{"compound": "2×1 Si(001) surface (clean except at the reaction site)", "system": "band of the bend of SiH bonded to Ge and two Si (the lower in wavenumber of 2 such; one mode per cell) at the reacting site before the step H* + Cl* → HCl(g) (at the two atoms of one dimer (Si-H and Ge-Cl)), 2.4 nm² cell", "method": "rev-vdW-DF2", "remark": "not checked against measurements", "integrated IR absorption intensity per cell, polarised along the surface normal [km/mol]": 0.2}